First-principles data

wurtzite aluminium nitride, tantalum atom occupying an aluminum lattice site (Ta(Al)), M_tot = 0 μ_B at q = +2, M_tot = 1 μ_B at q = +1 | HSE06 | mass-weighted displacement ΔQ between the charge states (+2/+1) 2.04 amu^½ Å | largest displacement of an atom between the charge states (+2/+1) 0.13 Å
O_i point defect near the interface of a-Al₂O₃ on a-InGaZnO₄, a-InGaZnO₄, distance to interface 2: 3.0 Å, bonded neighbors at q = 0: 1 In, 1 O, 1 Zn, at q = -2: 1 Al, 2 In, 1 Zn | HSE06 (remark: one site in one model; includes a wider rearrangement of the stack; not converged with the cell's size; its depth differs with its charge; this method missed its lab check; includes rebonding) | mass-weighted displacement ΔQ between the charge states (0/-2) 23.3 amu^½ Å
elemental silicon-I, nitrogen interstitial defect paired with a carbon interstitial defect (Nᵢ–Cᵢ), M_tot = 1 μ_B at q = 0, M_tot = 0 μ_B at q = -1 | HISS | mass-weighted displacement ΔQ between the charge states (0/-1) 0.77 amu^½ Å | largest displacement of an atom between the charge states (0/-1) 0.06 Å
monoclinic hafnium dioxide (space group P2₁/c), oxygen vacancy paired with a tungsten atom occupying a hafnium lattice site (V(O)–W(Hf)), on O bonded to 4 Hf at 2.20 Å on average, magnetization 2 μB per cell at charge +2 and 1 μB per cell at charge +1, not the lowest-energy form at charge +2 | DD-r2SCAN | mass-weighted displacement ΔQ between the charge states (+2/+1) 3.66 amu^½ Å | largest displacement of an atom between the charge states (+2/+1) 0.17 Å
4H-carborundum, silicon vacancy paired with a gallium atom occupying a silicon lattice site (V(Si)–Ga(Si)), hh configuration (hexagonal Si site + hexagonal Si site), total magnetic moment 2 μB for q = -1 and 3 μB for q = -2 | DD-r2SCAN (remark: the same atoms are lower as another defect; the spin is unsure; may be a broken-symmetry spin state; the pair isn't bound at some charges) | mass-weighted displacement ΔQ between the charge states (-1/-2) 0.66 amu^½ Å | largest displacement of an atom between the charge states (-1/-2) 0.07 Å
corundum (aluminium oxide), hydrogen interstitial defect paired with a silicon atom occupying an aluminum lattice site (Hᵢ–Si(Al)), total spin moment of 1 μB in the -1 charge state and 0 μB in the -2 charge state, with a metastable structure in the -2 charge state | HSE06 | mass-weighted displacement ΔQ between the charge states (-1/-2) 1.64 amu^½ Å | largest displacement of an atom between the charge states (-1/-2) 0.15 Å
B4 zinc(II) oxide, zinc vacancy paired with a fluorine atom occupying an oxygen lattice site (V(Zn)–F(O)), M_tot = 1 μ_B at q = 0, M_tot = 0 μ_B at q = -1 | HSE06 | mass-weighted displacement ΔQ between the charge states (0/-1) 2.48 amu^½ Å | largest displacement of an atom between the charge states (0/-1) 0.15 Å
β-trisilicon tetranitride (space group P6₃/m), carbon atom occupying a nitrogen lattice site paired with a boron atom occupying a silicon lattice site (C(N)–B(Si)), at the N site with 3 Si neighbors (average distance 1.73 Å), spin moment 0 μB in the +2 charge state and 1 μB in the +1 charge state | HSE06 | mass-weighted displacement ΔQ between the charge states (+2/+1) 3.79 amu^½ Å | largest displacement of an atom between the charge states (+2/+1) 0.56 Å
cubic Y2O3 (space group Ia-3), Cu on Y's site, on the Y site with 6 O neighbours at a mean 2.28 Å, net spin 2 μB at charge +2 and 1 μB at charge +1 | HISS (remark: the same atoms are lower as another defect) | mass-weighted displacement ΔQ between the charge states (+2/+1) 2.68 amu^½ Å | largest displacement of an atom between the charge states (+2/+1) 0.17 Å
rutile GeO2 (space group P42/mnm), Cr on Ge's site, net spin 2 μB at charge 0 and 3 μB at charge -1 | DD-r2SCAN | mass-weighted displacement ΔQ between the charge states (0/-1) 0.91 amu^½ Å | largest displacement of an atom between the charge states (0/-1) 0.07 Å
V_As near the Al₂O₃/As-terminated In₀.₅Ga₀.₅As(001) interface, interface 1 (Al₂O₃ on the upper As-terminated (001) face of In₀.₅Ga₀.₅As), 6.8 Å into In₀.₅Ga₀.₅As, bonded to 2 Ga + 2 In | HSE06 (remark: one site in one model; one charge is only metastable; this method missed its lab check; includes rebonding) | mass-weighted displacement ΔQ between the charge states (+3/+1) 18.0 amu^½ Å
zinc-blende SiGe (space group F-43m), Au on Si's site, an ordered alloy, net spin 1 μB at charge 0 and 0 μB at charge -1 | DD-r2SCAN (remark: the spin is unsure) | mass-weighted displacement ΔQ between the charge states (0/-1) 2.05 amu^½ Å | largest displacement of an atom between the charge states (0/-1) 0.09 Å
monoclinic InGaZnO₄ (indium gallium zinc oxide) (space group P2/m), fluorine interstitial defect paired with a fluorine interstitial defect (Fᵢ–Fᵢ), cation-ordered structure, total magnetic moment 0 μB for q = 0 and 1 μB for q = -1, metastable configuration at q = 0 | r²SCAN (remark: it has rearranged away from the named sites; one charge is never the lowest (negative U)) | mass-weighted displacement ΔQ between the charge states (0/-1) 10.99 amu^½ Å | largest displacement of an atom between the charge states (0/-1) 1.69 Å
bixbyite indium sesquioxide (space group Ia3̄), indium vacancy paired with a gallium atom occupying an indium lattice site (V(In)–Ga(In)), at In sites with 6 O neighbors (average 2.18 Å) and 6 O neighbors (average 2.19 Å), spin moment 1 μB in the -2 charge state and 0 μB in the -3 charge state, with the -2 charge state in a metastable structure | HSE06 (remark: one charge is never the lowest (negative U)) | mass-weighted displacement ΔQ between the charge states (-2/-3) 2.94 amu^½ Å | largest displacement of an atom between the charge states (-2/-3) 0.17 Å
zinc blende gallium(III) phosphide, molybdenum atom occupying a gallium lattice site (Mo(Ga)), M_tot = 1 μ_B at q = 0, M_tot = 0 μ_B at q = -1 | DD-r2SCAN | mass-weighted displacement ΔQ between the charge states (0/-1) 0.95 amu^½ Å | largest displacement of an atom between the charge states (0/-1) 0.03 Å
tungsten on the silicon site near the Si₄O₅N₂/silicon(001) interface, interface 2, depth 1.4 Å into a-Si₄O₅N₂, CN(N) = 1, CN(O) = 3 | HSE06 (remark: one site in one model; includes a wider rearrangement of the stack; its rebonding leaves an atom further out short of a bond; this method missed its lab check; includes rebonding) | mass-weighted displacement ΔQ between the charge states (0/-1) 9.5 amu^½ Å
anatase titania, copper atom occupying a titanium lattice site (Cu(Ti)), M_tot = 3 μ_B at q = 0, M_tot = 2 μ_B at q = -1 | HISS (remark: the same atoms are lower as another defect) | mass-weighted displacement ΔQ between the charge states (0/-1) 2.49 amu^½ Å | largest displacement of an atom between the charge states (0/-1) 0.21 Å
Zn replacing Al near the interface of an amorphous Al₂O₃ layer on amorphous InGa₃Zn₂O₈, 1.3 Å deep in the a-Al₂O₃ layer measured from interface 2, bonded to 4 O | HSE06 (remark: one site in one model; a charge may be bound only by the small cell; this method missed its lab check; includes rebonding) | mass-weighted displacement ΔQ between the charge states (0/-1) 3.6 amu^½ Å
O_i point defect near the interface of a-HfO₂ on a-In₃GaZn₂O₈, located 4.3 Å from interface 2 within a-In₃GaZn₂O₈, at q = +2 bonded to 1 In + 2 O, at q = -2 bonded to 3 In + 1 Zn | HSE06 (remark: one site in one model; a metastable level; the glass itself may hold the carrier; includes a wider rearrangement of the stack; not converged with the cell's size; this method missed its lab check; includes rebonding) | mass-weighted displacement ΔQ between the charge states (0/-1) 19.2 amu^½ Å
substitutional Ga on an As site near the Al₂O₃/GaAs(001) interface with As-terminated GaAs, 1.5 Å into the GaAs from interface 2, the lower As-terminated (001) face of GaAs against Al2O3, at a site bonded to 1 Al + 1 As + 2 Ga | HSE06 (remark: one site in one model; a metastable level; includes a wider rearrangement of the stack; not converged with the cell's size; this method missed its lab check; includes rebonding) | mass-weighted displacement ΔQ between the charge states (+2/+1) 23.2 amu^½ Å
diamond (carbon), substitutional zinc impurity (Zn(C)), M_tot = 3 μ_B at q = +1, M_tot = 2 μ_B at q = 0 | HSE06 (remark: the spin is unsure) | mass-weighted displacement ΔQ between the charge states (+1/0) 0.57 amu^½ Å | largest displacement of an atom between the charge states (+1/0) 0.05 Å
substitutional N at the C site near the interface between SiO₂ and the polar faces of 4H-SiC, SiO₂ on silicon-face (0001) 4H-SiC, site in the SiC 3.9 Å away from interface 1, with 4 nearest-neighbour Si | HSE06 (remark: one site in one model; one charge is only metastable; this method missed its lab check; includes rebonding) | mass-weighted displacement ΔQ between the charge states (+1/-1) 3.9 amu^½ Å
germanium-I, substitutional carbon impurity paired with a substitutional carbon impurity (C(Ge)–C(Ge)), M_tot = 0 μ_B at q = 0, M_tot = 1 μ_B at q = -1 | r²SCAN (remark: the pair isn't bound at some charges) | mass-weighted displacement ΔQ between the charge states (0/-1) 8.88 amu^½ Å | largest displacement of an atom between the charge states (0/-1) 0.96 Å
Zn on Hf's site near the interface of amorphous HfO2 on amorphous InGaZn4O7, 1.9 Å into the amorphous HfO2 from interface 2, at a site bonded to 8 O | HSE06 (remark: one site in one model; includes a wider rearrangement of the stack; involves a charge at which the stack's own anions bond to each other; not converged with the cell's size; this method missed its lab check; includes rebonding) | mass-weighted displacement ΔQ between the charge states (0/-2) 19.9 amu^½ Å